Calculated properties

Nb4GeSe8 (F-43m) by HSE12 -> calculated band-gap energy 0.00 eV
CaCu2Zn9 (P6/mmm), neutral missing Cu atom, 36-atom simulation cell by LDA -> mean density of states in a window of roughly ±0.4 eV centred on E_F 0.276 states/eV per atom
BaLaNO (R3m) by N12-SX -> calculated largest gap near E_F 1.921 eV, calculated E_gap (HOMO-LUMO) 1.921 eV
Cs2PdCl4 (P4/mmm), Rb substituting for Cs, 25% Rb by rev-vdW-DF2 -> calculated largest gap near E_F 1.670 eV, calculated E_gap (HOMO-LUMO) 1.670 eV
ordered Mg0.125Cd0.625Hg0.25Se (Cm) by r2SCAN -> average electron effective mass 0.07 m_e
LaZnAl (C2/m), (110) surface, 3.9 Å film by r2SCAN -> work function φ 3.24 eV
CoNiPtCu4 (C2/c) by r2SCAN (remark: doubtful: it includes the strain energy of another functional's geometry) -> mixing energy relative to CoPt2Cu4 and CoNi2Cu4 in the Immm structure 0.335 meV/atom
Pb4Sn2Se5Te (P3m1), neutral Se-on-Sn antisite (site 2 of 2), 36-atom cell by AK13 (remark: doubtful) -> calculated E_gap (HOMO-LUMO) 0.299 eV
Nb3WCN3 (P3m1) by HSE12s -> mean density of states in a window of roughly ±0.2 eV centred on E_F 0.083 states/eV per atom
SrCuCo2F8 (Cmmm) by r²SCAN+rVV10 -> cell volume per atom 13.2 Å³/atom
Ga7BAs4Sb4 (Amm2), Ge substituting for As (site 1 of 3), 12.5% Ge by HSE06 -> calculated largest gap near E_F 0.572 eV, calculated E_gap (HOMO-LUMO) 0.000 eV
ordered Hg0.25Zn0.75Te (R3m), Al substituting for Zn (site 3 of 3), dopant: Al, 16.7% by vdW-DF-cx -> calculated E_gap (HOMO-LUMO) 0.000 eV
HPb2PF10 (P-1), Sb substituting for Pb, site fraction 1/4 by r²SCAN+rVV10 (remark: doubtful: differences from other cells or methods may come from unequal k-meshes, smearings or other settings) -> maximum spin magnetic moment on a single atom 0.194 μB
ScInN2 (Pmc21), neutral N vacancy (site 2 of 2), 32-atom cell, from the pure elements by r2SCAN -> E_f 2.67 eV
HfTi2VN4 (P4mm), O substituting for N (next to 1 Hf and 5 Ti), site fraction 1/16 by OFR2 -> mean density of states in a window of roughly ±0.4 eV centred on E_F 0.546 states/eV per atom
Zr6C3O2 (C2/m), neutral missing C atom (site 1 of 2), 33-atom simulation cell by HSE06 -> mean density of states in a window of roughly ±0.4 eV centred on E_F 0.299 states/eV per atom
Ta5Si3 (Fmmm), Ag substituting for Ta (11-fold site), site fraction 1/20 by PET-OMat-S (machine-learned potential) -> energy of substitution 2.53 eV
Rb2TiF5 (Immm) by PBEsol+SOC -> mean density of states in a window of roughly ±0.2 eV centred on E_F 0.368 states/eV per atom, maximum spin magnetic moment on a single atom 0.893 μB, maximum magnitude of the site-projected orbital moment 0.022 μB
Mg4Au2In (R-3m), (10-11) surface, 7.9 Å film by r2SCAN -> surface energy γ 0.81 J/m^2
ordered Mg0.5Zn0.5Se0.75Te0.25 (Cm) by HSEsol -> calculated largest gap near E_F 2.305 eV, calculated E_gap (HOMO-LUMO) 2.305 eV
ordered InP0.5As0.5 (I212121), Hg substituting for In (site 2 of 3), site fraction 1/16 by r²SCAN+rVV10 (remark: doubtful) -> net spin magnetisation per cell 0.088 μB, maximum spin magnetic moment on a single atom 0.021 μB
Zr4Co7Ge6 (Im-3m), Ni substituting for Ge, site fraction 1/12 by LDA (remark: doubtful: it includes the strain energy of another functional's geometry) -> energy of substitution 1.62 eV
Co6BSn2 (Fm-3m), (111) surface, 12.9 Å film by HSE06 (remark: doubtful) -> work function φ 4.24 eV
TiAlBrCl5 (P1) by r2SCAN -> cell volume per atom 22.3 Å³/atom
ordered Hf0.5Ti0.5Ge2 (C2/m), (110) slab, d_slab = 11.8 Å by optB88-vdW (remark: doubtful: it includes the strain energy of another functional's geometry) -> surface energy γ 1.18 J/m^2
Na2CaSnBr6 (R3), neutral H at an interstitial site, 30-atom simulation cell by PBEsol -> calculated largest gap near E_F 2.385 eV, calculated E_gap (HOMO-LUMO) 0.502 eV
V2AgO6 (P-1) by HSE06 -> total magnetic moment per atom 0.11 Bohr magnetons per atom
WPt2Ni2 (C2/m) by SevenNet-0 (machine-learned potential) (remark: doubtful: it relaxed to a cell whose proportions differ from the given one's by over 8%) -> K_0 254 GPa
Nb2V3Rh (P63/mmc), Zr substituting for Nb, site fraction 1/12 by r²SCAN+SOC -> mean density of states in a window of roughly ±0.4 eV centred on E_F 0.982 states/eV per atom
YPd2Si (P63/mmc), neutral Y self-interstitial, 32-atom simulation cell by LDA -> mean density of states in a window of roughly ±0.4 eV centred on E_F 0.533 states/eV per atom
t-HfO2, (100) slab, d_slab = 7.1 Å by optB88-vdW (remark: doubtful: it includes the strain energy of another functional's geometry) -> surface energy γ 1.46 J/m^2
ordered Sn0.5Ge0.5Se0.5Te0.5 (R3m), (11-20) slab, d_slab = 8.4 Å by PBEsol -> E_vac − E_CBM 4.10 eV